Calculated properties

DFT (r2SCAN) gives HfTi2Nb (P4/mmm) a field gradient Vzz (Hf) of -6.69 ×10²¹ V/m², a field gradient's asymmetry (Hf) of 0.00, a quadrupole coupling size (Hf) of 545 MHz, a highest NQR line (Hf) of 117 MHz, a field gradient Vzz (Ti) of 0.60 ×10²¹ V/m² and a field gradient's asymmetry (Ti) of 0.00.